[DFT-LDA] TlPbI2Br (P21/m) (remark: doubtful: it includes the strain energy of another functional's geometry): energy difference ΔE with respect to the Pmmm phase = -28.35 meV/atom
[GGA-PBE] cubic ordered Mg0.75Zn0.25O (Pm-3m): energy difference ΔE with respect to the Pmmm phase = -0.39 meV/atom
[RPBE] rhombohedral ordered PbS0.5Se0.5 (R-3m) (remark: doubtful: it includes the strain energy of another functional's geometry): energy difference ΔE with respect to the Pmmm phase = -4.95 meV/atom
[MEAM (force field)] MnCo3 (P63/mmc): energy difference ΔE with respect to the Pmmm phase = -19.27 meV/atom
[EAM (force field)] L12 Cu3Al: energy difference ΔE with respect to the Pmmm phase = -69.23 meV/atom
[revPBE+D3(BJ)] orthorhombic CsPbI2Br (Pmmm), initially P21/m: energy difference ΔE with respect to the Pmmm phase = -0.01 meV/atom